Simulation summary

With HSE06, we obtain for the (1 0 0) face of Au2Ag2SnBi (space group I4mm) (film thickness 4.1 Å) a work function of 3.63 eV.